Computed values

Task: estimate the optB88-vdW//rev-vdW-DF2 result for the reaction cyclo[C(CH3)(CHC(CH3)(O))OSi]* → SiC(CH3)(CHC(CH3)(O))(O)* on Rh(100) (remark: not checked against measurements).
Answer: reaction energy (each species adsorbed separately) 1.79 eV

Task: estimate the RPBE + transition-state theory with a kT/h prefactor result for a regular C-C bond near the interface of SiO2 on the polar faces of 4H-SiC (model 4) (1.1 Å into the 4H-SiC from interface 1, the Si face, (0001), of 4H-SiC against SiO2, total charge 0, reaction: C-C + H2S → C-SH + H-C) (remark: one path at one site in one model; an end point may not be fully relaxed; more than one step, with one saddle converged; not checked against measurements).
Answer: log10 of the zero-point-corrected forward rate per second (at 125 °C) -23.2 and log10 of the zero-point-corrected forward rate per second (at 400 °C) -8.2